First-principles data

Compound	Space group	Case	Theory	Remark	mh* (harmonic average over directions) [mₑ]
A-lanthanum oxide	-	+0.8% biaxial strain in the (0001) plane	TPSS	doubtful	1.889
K4SnS4	P-43m	+1.5% biaxial strain in the (001) plane	PBEsol+D3(BJ)	doubtful	5.657